The recoil ejection of HfF4 from the surface of fluorinated monoclinic HfO2(001), with 7.6 bridging F per nm², then modified (O replaced by 2 F: 0.9 per nm²) (kick along the outward normal to the group HfF4 as a whole with ligands that it shared with its neighbours, which has 3 Hf-O and 3 F-Hf bonds to the surface and whose Hf lies 1.70 Å below the highest atom, 1.06 nm² cell at 0 K, one trajectory after a recoil of 12.74 eV) was studied in r2SCAN molecular dynamics (remark: may be off, as the trajectory didn't conserve energy well), where its restoring force on the HfF4 group at t = 193.33 fs equals 0.41 eV/Å and its restoring force on the HfF4 group at t = 234.68 fs equals 0.03 eV/Å.